compound & symmetry & system & method & remark & result \\
\hline
diyttrium carbide electride & R$\bar{3}$m & -1.6% (0001) biaxial strain & r²SCAN+D3(BJ)-ATM & - & density of states N(E) averaged over approximately E$_F$ ± 0.2 eV 0.760 states/eV per atom; average electron speed at the Fermi level 2.474 10⁵ m/s; strain energy E$_s$ 7.347 meV atom⁻¹; average in-plane normal stress (+ tensile, − compressive) -3.264 GPa \\
Cd1 Mg3 S1 Se1 Te2 & Cm & at 2 GPa & LDA & - & average volume per atom 27.5 A^3/atom \\
ordered Mg$_{0.5}$Cd$_{0.5}$S & R3m & (0001) biaxial strain, ε$_∥$ = +1.5%, ε$_⊥$ = 0 & PBEsol+D3(BJ) & - & strain energy E$_s$ 4.615 meV atom⁻¹; average in-plane normal stress (+ tensile, − compressive) 2.047 GPa \\
MgZr3N & Pmmm & - & PBEsol & without LO-TO splitting & highest optical phonon frequency at Γ 584 cm-1 \\
NaSr$_2$AgCl$_6$ & R3 & - & HSE06 & - & calculated band gap 5.06 eV \\
VPbO2 & R-3m & +3% uniaxial strain along [1-100] & r²SCAN & - & wavenumber of the lowest-lying optical phonon at the Brillouin zone centre (negative if imaginary) 29.72 cm-1 \\
ScAgCd$_2$ & Fm$\bar{3}$m & - & PBEsol & - & wavenumber of the lowest-lying optical phonon at the Brillouin zone centre (negative if imaginary) 113.5 cm-1 \\
Cs$_2$KRbPt$_2$C$_4$ & Cm & -3% (010) biaxial strain & PBEsol & - & calculated band gap 0.93 eV \\